crystal	space group	system	method	calculated band-gap energy [eV]
orthorhombic ordered Sn₀.₅Ge₀.₅O₂	Cmmm, no. 65	-	MS2	1.41
WRe2S6	-	sheet	DFT-PBE	0.00
monoclinic ordered W₀.₅Mo₀.₅S₁.₂₅Se₀.₇₅	Cm, no. 8	-	r2SCAN+D3(BJ)	1.07
monoclinic Na₂ZnSnO₄	C2/m, no. 12	-	HSE06@PBE	3.50
orthorhombic Li₄CaB₂O₆	Pnnm, no. 58	-	HSE06@PBE	6.51
orthorhombic ordered In₀.₅Al₀.₅P₀.₅As₀.₅	Pmm2, no. 25	-	DFT-r2SCAN	1.04
rhombohedral GeSi₃C₃Sn	R3m, no. 160	(11-20) slab, 6.7 Å thick layer	DFT-r2SCAN	0.40
monoclinic ordered In₀.₅Ga₀.₅S₀.₅Se₀.₅	Cm, no. 8	2D sheet, 2 layers thick	HSE06@PBE	2.04
NiAgAl2	C2/m	(010) surface, 8.5 Å film	DFT-PBE	0.00
monoclinic SnSi₂O₆	C2, no. 5	-	B3LYP	5.46
CdGeHf2Cl12	R-3m	-	HSE06@PBE	4.65
cubic ordered Ba₀.₂₅Sr₀.₇₅S	Pm-3m, no. 221	-	DFT-PBE	2.36
orthorhombic AgLiS	Cmcm, no. 63	(100) slab, 6.8 Å thick layer	PBE0@PBE	3.74
RbHg4As3	P4/mmm	-	HSE03	0.00
orthorhombic InGa₂N₃	Cmc2₁, no. 36	(100) slab, 5.0 Å thick layer	DFT-PBEsol	1.15
monoclinic BiSbSeTe₂	C2/m, no. 12	2D sheet, number of layers: 1	PBE0@PBE	1.75